Computed values

CuIn$_{3}$Se$_{5}$ (100) (P1) was studied in r²SCAN, where its surface energy equals 0.46 J/m². C$_{\mathrm{i}}$ in PtSi$_{64}$ (R$\bar{3}$m) was studied in r²SCAN, where its volume that one added C atom takes up equals 8.6 Å³ and its change of the cell's net moment with one C atom added equals 0.00 μB. monoclinic indium orthovanadate (C2/m) was studied in r²SCAN, where its electronic permittivity by r2SCAN equals 3.85. Within r2SCANh, Ag$_{16}$InB$_{15}$Se$_{32}$ (I$\bar{4}$) is found to have a density of 6.03 g/cm³ and an energy above competing phases of 55 meV/atom. Within r²SCAN, Li$_{2}$NiSi (P6$_{3}$/mmc) is found to have a calculated band gap of 0.00 eV. Within r²SCAN, the (101) surface of PbCeN (P4/nmm) (remark: perhaps lowered by a distortion) is found to have a surface energy of 0.76 J/m². Ti3CuN (Cmcm) was studied in r²SCAN, where its volume equals 13.0 Å³ per atom. Pd$_{5}$Au$_{7}$ (C2/m) was studied in r²SCAN, where its formation energy equals -0.08 eV per atom.